First-principles data

Y2Si [Cmcm] | DFT (r2SCAN) | first-step mass gain due to Mg uptake: 3.9 %
Ga₃NiHf₂ [R3̄m] | DFT (r2SCAN) | first-step mass gain due to Mg uptake: 1.3 %
SnGa₂MgN₄ [I4̄2m] | r2SCAN+rVV10 | first-step mass gain due to Mg uptake: 14.4 %
Sc6Sn2O [P-3m1] | DFT (r2SCAN) | first-step mass gain due to Mg uptake: 4.0 %